Simulation summary

crystal & space group & case & method & result & experiment \\
\hline
TaWS4 & P-6m2 & Sb substituting for W, 1 in 4 & PBE+D3(BJ) & a-axis lattice constant 3.306 Å; c-axis lattice parameter 11.92 Å; ⟨d⟩ from the doped site to its 6 NNs 2.573 Å; relative change in volume per atom 3.979 % & - \\
NaSbSeTe & Pmn21 & sheet, 1 layer & DFT (LDA) & calculated bandgap energy 0.32 eV & - \\
zircon-type lutetium(III) phosphate & - & (110) surface, film 4.8 angstroms in thickness & DFT (PBEsol) & electron affinity (EA) 3.19 eV & - \\
A15 SnZr$_{3}$ & - & - & DFT (PBEsol) & a-axis lattice constant 5.570 Å & a = 5.65 Å (A15, rapidly quenched) \\